- 2H-molybdenum(IV) sulfide (P6$_{3}$/mmc), N-on-S substitution complexed with a Cl-on-S substitution (N$_\text{S}$–Cl$_\text{S}$), 2H polytype, at the measured lattice, charge 0, atom: Cl with 3 Mo at 2.52 Å, 1 N at 2.75 Å and 6 S at 3.18 to 3.19 Å, part of the defect: HSE06 ΔSCF on r2SCAN geometries (remark: such values missed their lab check, which had only other elements) Cl 2p core-level shift with respect to Cl_S in the +1 charge state -0.95 eV